rev-vdW-DF2 gives NbMoSSe3 (P3m1) a lattice constant a of 3.338 Å and a lattice constant c of 12.73 Å. PBEsol predicts that the As_Ge defect (next to 2 Ge and 2 Sn) in Sn3SiGe2 (Imm2) (10% As) has a lattice constant a of 4.280 Å, a lattice constant b of 4.321 Å, a lattice constant c of 18.21 Å, a mean distance from the doped site to its 4 nearest neighbours of 2.634 Å and a change in volume per atom of 0.677 %. PBEsol predicts that the Ba_Na defect in NaNbSe2 (P63/mmc) (under +1.2% of biaxial strain in the (0001) plane, 25% Ba) has a lattice constant a of 3.559 Å, a lattice constant c of 15.27 Å, a mean distance from the doped site to its 6 nearest neighbours of 3.278 Å and a change in volume per atom of 3.415 %. PBE predicts that TaW3 (R-3m) has a lattice constant a of 9.071 Å, a lattice constant c of 2.785 Å, a density of 18.39 g/cm³, a mean distance to the nearest neighbour of 2.778 Å and a shortest distance between two atoms of 2.778 Å. PBE gives ZrTaB2 (R-3m) a lattice constant a of 3.344 Å and a lattice constant c of 16.51 Å. r2SCAN+D3(BJ) predicts that HfZr2SnS8 (Cm) has a lattice constant a of 13.33 Å, a lattice constant b of 3.650 Å, a lattice constant c of 12.71 Å, a density of 4.476 g/cm³, a mean distance to the nearest neighbour of 2.542 Å and a β of the conventional cell of 118.0 °. PBEsol gives the Cd_Al defect in RuCoAl2 (Fm-3m) (1 in 16) a lattice constant a of 5.847 Å, a mean distance from the doped site to its 8 nearest neighbours of 2.589 Å and a change in volume per atom of 1.708 %. PBE+D3(BJ) gives the Sb_Se defect (site 6 of 6) in ordered GaTe0.25Se0.75 (P3m1) (1 in 18) a lattice constant a of 3.886 Å, a lattice constant c of 31.85 Å, a mean distance from the doped site to its 3 nearest neighbours of 2.601 Å and a change in volume per atom of 0.286 %.